Calculated properties

CdHg4Se5 (I-4) | r2SCAN+D4 (remark: doubtful: it includes the strain energy of another functional's geometry) | E_f -0.33 eV atom⁻¹
CaFO (C2/m), +1.2% equibiaxial strain in (001) | PBEsol | calculated band gap 3.66 eV
BrCoO6Rb (P312) | MACE-MPA-0 (machine-learned potential) | elastic stiffness coefficient c44 12.81 GPa | ν (Hill average) 0.324 | polycrystalline longitudinal elastic wave velocity vl 4.815 km s⁻¹ | isotropic aggregate VS 2.457 km s⁻¹ | θD^el 334.2 K
Nb2AlGa (P2/c) | LDA | density of electronic states g(E) within roughly 0.4 eV on either side of the Fermi level 0.370 states/eV per atom
Al2Mg6Sr (P4/mmm), +1.5% equibiaxial strain in (001) | LDA | calculated band gap 0.00 eV
Co2Al2Si (P-3m1) | MACE-MPA-0 (machine-learned potential) | lowest zone-centre optic mode frequency (negative when imaginary) 198.5 cm⁻¹
La2Ni3Sb4Zn (P-4m2), -1% strain applied along the [110] axis | PET-OMat-S (machine-learned potential) | volume 21.2 Å³ per atom
AlGaIr4Mn2 (P4/mmm) | PBEsol | lowest zone-centre optic mode frequency (negative when imaginary) 83.83 cm⁻¹
Ba3O8V2 (R-3m), -0.5% strain applied along the [1-100] axis | PBEsol | energy at which optical absorption first reaches 10 per micrometre 3.954 eV | reflectivity at 589 nm 15.10 % | index of refraction n for 589 nm light 2.271 | Im(ñ) at 589 nm 0.000 | index of refraction n for 193 nm light 2.485 | Im(ñ) at 193 nm 1.100
MnRhCoSi (F-43m), -3% biaxial strain in the (001) plane | PBEsol | density of electronic states g(E) within roughly 0.2 eV on either side of the Fermi level 0.533 states/eV per atom | ⟨vF⟩ 3.442 10⁵ m/s | spin polarisation in the vicinity of the Fermi level 1.91 % | highest spin moment of any atom 3.243 Bohr magnetons | magnetocrystalline anisotropy energy (positive for an easy axis) 0.144 meV atom⁻¹ | E_MCA/V (easy axis positive) 1.954 MJ/m³
CsInS2 (R-3m) | HSE06 | E_f -0.93 eV atom⁻¹
Ca4Bi2O (I4/mmm), +1.5% biaxial strain in the (100) plane | PBEsol | volume 26.4 Å³ per atom
Al3Ga5PSb7 (Pmm2) | HSEsol | calculated smallest direct gap 0.958 eV
CrB-type NbB (Cmcm), +2.25% biaxial strain in the (001) plane, other dimensions held | r2SCAN | density of electronic states g(E) within roughly 0.2 eV on either side of the Fermi level 0.250 states/eV per atom | ⟨vF⟩ 5.786 10⁵ m/s | elastic strain energy 22.00 meV atom⁻¹ | direction-averaged in-plane stress σip (positive for tension) 13.12 GPa
TiW3Co8 (P3m1) | r2SCAN | magnetic moment 1.06 μ_B/atom
BiIn (P4/nmm), uniaxial ε_[110] = +2%, ε⊥ = 0 | r2SCAN | elastic strain energy 2.262 meV atom⁻¹ | uniaxial stress σ (positive in tension) 1.094 GPa
CoGdPb5 (P4/mmm), +2% biaxial strain in (001), no Poisson relaxation | PBEsol+DMFT | largest screened d-shell local moment in the paramagnetic phase 0.522 Bohr magnetons | maximum instantaneous local moment of a d shell 1.512 Bohr magnetons | mass enhancement factor 1.496
Fe2Ni7 (P-62m) | r2SCAN | E_f -0.01 eV atom⁻¹
Se6Sn2V (P-31m) | rVV10 (remark: not the ground state; doubtful) | lowest zone-centre optic mode frequency (negative when imaginary) -99.59 cm⁻¹
Al5As2BNP3 (Pm) | PBEsol+D3(BJ) | E_f -0.40 eV atom⁻¹
gray As (R-3m), -1% uniaxial strain along [1-100] | r2SCAN+D3(BJ) | elastic strain energy 0.177 meV atom⁻¹ | uniaxial stress σ (positive in tension) -0.582 GPa
Zr2HgAl (P4/mmm) | r2SCAN | volume 20.1 Å³ per atom
Fe4Pt3Co (C2/m) | HSE06 | calculated band gap 0.00 eV
GdF3 (P63/m) | OFR2 | calculated band gap 4.97 eV; vs expt.: GdF3 (Pnma): band gap 11.0 eV (film)
Cd3SeTe2 (P-3m1) | rev-vdW-DF2 (remark: doubtful: two programs disagree under rev-vdW-DF2) | volume 26.4 Å³ per atom
B3Ga2N5 (Cm), +1.5% equibiaxial strain in (010) | HSE06 | longest center-to-vertex distance in the N coordination polyhedron 1.711 Å | relative change in the (010) interplanar spacing -0.590 %
C2Sn3 (I-4m2) | LDA (remark: doubtful) | density of electronic states g(E) within roughly 0.2 eV on either side of the Fermi level 0.359 states/eV per atom
Nb2O9Pb3Sn (P4/mmm), at 1.5 GPa | r2SCAN | a-axis length 4.054 Å | c 12.19 Å | ρ_calc 8.868 g/cm3 | average distance from each atom to its closest neighbor 2.189 Å | mean bond length between the Nb site and its 6 nearest neighbours 2.027 Å
CuNiPd4Sn2 (Pmmm) | MACE-MPA-0 (machine-learned potential) | lowest zone-centre optic mode frequency (negative when imaginary) 75.62 cm⁻¹
CdCoOS (P4/nmm) | HSE06 | calculated band gap 0.00 eV
CoNiPd2Si4 (Pm), -3% biaxial strain in (001), no Poisson relaxation | MACE-MPA-0 (machine-learned potential) | elastic strain energy 32.23 meV atom⁻¹ | direction-averaged in-plane stress σip (positive for tension) -14.32 GPa
Rh2Ga2Sn (P-3m1) | LDA | E_f -0.47 eV atom⁻¹